tetragonal lithium indium oxide, (100) slab by r2SCAN+rVV10 => surface energy 1.06 J/m^2
In3 S6 Sb1 (P2_1/m), (001) slab by r2SCAN+rVV10 => surface energy 0.46 J/m^2
As1 Cd1 La1 O1 (P4/nmm), (101) slab by r2SCAN+rVV10 => surface energy 0.98 J/m^2
WMo (Cmmm), (113) surface by GGA-PBEsol => surface energy 3.51 J/m^2
Mg36Ir17Au intermetallic (P4/mmm), (001) slab by r2SCAN meta-GGA => surface energy 0.60 J/m^2
Au1 Cu1 Ga1 In1 Se4 (I-4), (102) slab by r2SCAN+rVV10 => surface energy 0.47 J/m^2
bcc chromium, (110) slab by r2SCAN meta-GGA => surface energy 2.79 J/m^2; vs lab value: Cr (Im-3m): mean surface energy 2.3 J/m² (at the melting point)
Ce2 S1 Se1 (P4/mmm), (001) slab by r2SCAN+rVV10 => surface energy 0.80 J/m^2
Ca7MnRu16O48 (P-31m), (10-11) surface by r2SCAN meta-GGA (remark: may be polar) => surface energy 0.94 J/m^2
BaZnIn3 intermetallic (I4mm), (112) slab by r2SCAN meta-GGA => surface energy 0.63 J/m^2
Sc4RhIn3 intermetallic (P4/mmm), (103) slab by r2SCAN meta-GGA => surface energy 1.28 J/m^2
Ba3Ga5 intermetallic (P6_3/mmc), (0001) slab by r2SCAN meta-GGA => surface energy 0.46 J/m^2
As2 H2 O6 Zr1 (P-3m1), (0001) slab by r2SCAN+D4 => surface energy 0.15 J/m^2
CdI2-type germanium ditelluride, (11-21) slab by r2SCAN+rVV10 (remark: perhaps lowered by a distortion) => surface energy 0.14 J/m^2
Sc6Se2S (P21/c), (10-3) surface by r2SCAN meta-GGA => surface energy 1.07 J/m^2
TiTe3 (P21/m), (10-3) surface by optB86b-vdW (remark: perhaps lowered by a distortion) => surface energy 0.31 J/m^2
CaGeO3 (I41/a), (110) surface by r2SCAN meta-GGA => surface energy 1.47 J/m^2
Ge2 O6 Zr1 (Pbcn), (311) slab by r2SCAN+rVV10 => surface energy 1.51 J/m^2
Ti3TaAl2C2 (P3m1), (01-11) surface by r2SCAN+rVV10 => surface energy 2.58 J/m^2
CoNiSi4 (cobalt nickel silicide) (P4/mmm), (100) slab, nonmagnetic calculation by r2SCAN meta-GGA => surface energy 1.75 J/m^2
thorium sesquisulfide (Pnma), (201) slab by r2SCAN meta-GGA => surface energy 0.88 J/m^2
Li2SrPbO4 (lithium strontium lead oxide) (I-42m), (100) slab by r2SCAN meta-GGA => surface energy 0.94 J/m^2
Ge2 K1 Lu1 O6 (C2/c), (22-1) slab by r2SCAN+rVV10 => surface energy 1.02 J/m^2
rubidium tetracyanoplatinate (P2_1/c), (10-3) slab by r2SCAN+rVV10 => surface energy 0.23 J/m^2
TiZnAl2 intermetallic (P4/mmm), (100) slab by r2SCAN+rVV10 => surface energy 2.02 J/m^2
Bi2GaO5 (bismuth gallium oxide) (Cc), (20-1) slab, same orientation, cut at a different position by r2SCAN meta-GGA (remark: may be polar) => surface energy 0.71 J/m^2
Pr2Al2Ge (praseodymium aluminum germanide) (Immm), (130) slab by r2SCAN meta-GGA => surface energy 0.80 J/m^2
Ga4 S4 Si1 (Pa-3), (111) slab by r2SCAN meta-GGA (remark: may be polar) => surface energy 0.80 J/m^2
LaCu3Ni4O12 (lanthanum copper nickel oxide) (Im-3), (310) slab by r2SCAN meta-GGA => surface energy 1.41 J/m^2
FeCoP (iron cobalt phosphide) (Pnma), (001) slab by r2SCAN meta-GGA => surface energy 1.98 J/m^2
Nb5Te4 (niobium telluride) (I4/m), (120) slab by r2SCAN+rVV10 (remark: perhaps lowered by a distortion) => surface energy 0.67 J/m^2
Cd2CoBr6 (cadmium cobalt bromide) (P-31m), (2-1-12) slab by r2SCAN+rVV10 => surface energy 0.25 J/m^2